Computed values

With HSE06, we obtain for a neutral niobium vacancy (V_{Nb}) in Ti4NbCN4 (R3m, no. 160) (40-atom simulation cell, with respect to the elemental phases) (remark: doubtful: it includes the strain energy of another functional's geometry) a formation energy of 1.26 eV.